Simulation summary

According to r2SCAN meta-GGA, orthorhombic Sc3RuC4 (space group Immm) has a plasma energy (minimum over polarisation directions) of 1.74 eV, a solar absorptivity of a planar surface of 53 %, a LSPR quality factor −ε′/ε″ (λ = 633 nm) of 0.00, an optical reflectivity at a wavelength of 633 nm of 45 % and a visible light transmittance of a 10 nm thick film of 28 %.
At the DFT (PBEsol) level, PdPb (space group Pm-3m) (wavelength: 800, thickness: 10) shows a plasma energy (minimum over polarisation directions) of 7.22 eV, an optical reflectivity at a wavelength of 800 nm of 78 %, a LSPR quality factor −ε′/ε″ (λ = 800 nm) of 1.01, a L* of 83, an a* (CIE 1976 L*a*b*) of 3 and a color coordinate b* of 17.
According to r2SCAN meta-GGA, Sr2Mg7P (space group P-3) (wavelength: 633, thickness: 10) has a plasma energy (minimum over polarisation directions) of 0.46 eV, a second-largest principal plasma energy ħω_p as a fraction of the largest of 1, an optical reflectivity at a wavelength of 633 nm of 83 %, a LSPR quality factor −ε′/ε″ (λ = 633 nm) of 0.95, a L* of 93 and an a* (CIE 1976 L*a*b*) of -1.
According to r2SCAN meta-GGA, trigonal HfTiCH2 (space group P3m1) (wavelength: 633, thickness: 10) has a plasma energy (minimum over polarisation directions) of 3.94 eV, an optical reflectivity at a wavelength of 633 nm of 52 %, a LSPR quality factor −ε′/ε″ (λ = 633 nm) of 0.07, a L* of 75, an a* (CIE 1976 L*a*b*) of 1 and a color coordinate b* of 9.
According to DFT (PBE), cubic SrTl3 (space group Pm-3m) (wavelength: 633, thickness: 10) has a plasma energy (minimum over polarisation directions) of 6.85 eV, an optical reflectivity at a wavelength of 633 nm of 85 %, a LSPR quality factor −ε′/ε″ (λ = 633 nm) of 2.70, a L* of 92, an a* (CIE 1976 L*a*b*) of 1 and a color coordinate b* of 7.
At the r2SCAN meta-GGA level, tetragonal Ac2BiPo (space group P4/mmm) (wavelength: 633, thickness: 10) shows a plasma energy (minimum over polarisation directions) of 3.74 eV, a spectral width of the transparent region above the lowest plasmon frequency of 0.03 eV, an optical reflectivity at a wavelength of 633 nm of 28 %, a LSPR quality factor −ε′/ε″ (λ = 633 nm) of 0.00, a L* of 61 and an a* (CIE 1976 L*a*b*) of -1.
At the r2SCAN meta-GGA level, tetragonal SrIrN (space group P4/mmm) shows a plasma energy (minimum over polarisation directions) of 1.62 eV, a solar absorptivity of a planar surface of 46 %, a LSPR quality factor −ε′/ε″ (λ = 633 nm) of 0.54, an optical reflectivity at a wavelength of 633 nm of 53 % and a light transmittance τ_v of a layer of thickness 10 nm under daylight illumination of 54 %.
At the DFT (PBEsol) level, orthorhombic Ba2PdTe4 (space group Immm) (wavelength: 633, thickness: 10) shows a plasma energy (minimum over polarisation directions) of 0.37 eV, a spectral width of the transparent region above the lowest plasmon frequency of 0.00 eV, an optical reflectivity at a wavelength of 633 nm of 37 %, a LSPR quality factor −ε′/ε″ (λ = 633 nm) of 0.00, a L* of 65 and an a* (CIE 1976 L*a*b*) of 2.
According to DFT (PBEsol), Heusler DyPd2In (wavelength: 633, thickness: 10) has a plasma energy (minimum over polarisation directions) of 5.79 eV, a second-largest principal plasma energy ħω_p as a fraction of the largest of 1, an optical reflectivity at a wavelength of 633 nm of 59 %, a LSPR quality factor −ε′/ε″ (λ = 633 nm) of 0.96, a L* of 69 and an a* (CIE 1976 L*a*b*) of 18.
According to r2SCAN meta-GGA, cubic ordered Sr0.5Ca0.5Hg (space group Fm-3m) has a plasma energy (minimum over polarisation directions) of 5.70 eV, a solar absorptivity of a planar surface of 27 %, a LSPR quality factor −ε′/ε″ (λ = 555 nm) of 1.60, an optical reflectivity at a wavelength of 555 nm of 74 %, a light transmittance τ_v of a layer of thickness 10 nm under daylight illumination of 50 % and a polarization-dependent reflectance difference (555 nm) of 0 points.
According to r2SCAN meta-GGA, tetragonal PtGaGe (space group P4/nmm) (wavelength: 1240, thickness: 10) has a plasma energy (minimum over polarisation directions) of 6.01 eV, an optical reflectivity at a wavelength of 1240 nm of 78 %, a LSPR quality factor −ε′/ε″ (λ = 1240 nm) of 0.79, a L* of 83, an a* (CIE 1976 L*a*b*) of 1 and a color coordinate b* of 11.
According to r2SCAN+rVV10, rhombohedral Sr2Ag2I (space group R-3m) has a plasma energy (minimum over polarisation directions) of 1.47 eV, a solar absorptivity of a planar surface of 51 %, a LSPR quality factor −ε′/ε″ (λ = 1550 nm) of 0.79, an optical reflectivity at a wavelength of 1550 nm of 62 % and a polarization-dependent reflectance difference (1550 nm) of 46 points.
According to DFT (PBEsol), Li15Mg6Cu15Sb4 (space group P-3m1) (wavelength: 555, thickness: 10) has a plasma energy (minimum over polarisation directions) of 0.42 eV and a second-largest principal plasma energy ħω_p as a fraction of the largest of 1.
At the DFT (PBEsol) level, cubic CuZn (space group P2_13) (wavelength: 633, thickness: 10) shows a plasma energy (minimum over polarisation directions) of 8.10 eV, a second-largest principal plasma energy ħω_p as a fraction of the largest of 1, an optical reflectivity at a wavelength of 633 nm of 61 %, a LSPR quality factor −ε′/ε″ (λ = 633 nm) of 0.39, a L* of 84 and an a* (CIE 1976 L*a*b*) of -2.
According to DFT (PBEsol), orthorhombic Zr3CTe (space group Cmcm) (wavelength: 633, thickness: 10) has a plasma energy (minimum over polarisation directions) of 2.09 eV, an optical reflectivity at a wavelength of 633 nm of 54 %, a LSPR quality factor −ε′/ε″ (λ = 633 nm) of 0.09, a L* of 75, an a* (CIE 1976 L*a*b*) of 3 and a color coordinate b* of 7.
At the r2SCAN meta-GGA level, Ba2BiMgO6 (space group Fm-3m) shows a plasma energy (minimum over polarisation directions) of 1.53 eV, a solar absorptivity of a planar surface of 82 %, a light transmittance τ_v of a layer of thickness 200 nm under daylight illumination of 57 %, an optical reflectivity at a wavelength of 633 nm of 6 %, a LSPR quality factor −ε′/ε″ (λ = 633 nm) of 0.00 and a polarization-dependent reflectance difference (633 nm) of 0 points.
According to r2SCAN+rVV10, orthorhombic Li2PdPt (space group Pnma) (wavelength: 633, thickness: 10) has a plasma energy (minimum over polarisation directions) of 3.18 eV, a second-largest principal plasma energy ħω_p as a fraction of the largest of 0.90, an optical reflectivity at a wavelength of 633 nm of 60 %, a LSPR quality factor −ε′/ε″ (λ = 633 nm) of 0.90, a L* of 81 and an a* (CIE 1976 L*a*b*) of 0.00.
At the r2SCAN+rVV10 level, rhombohedral NaCu6Se4 (space group R-3m) shows a plasma energy (minimum over polarisation directions) of 0.68 eV, a solar absorptivity of a planar surface of 70 %, a LSPR quality factor −ε′/ε″ (λ = 633 nm) of 0.00 and an optical reflectivity at a wavelength of 633 nm of 30 %.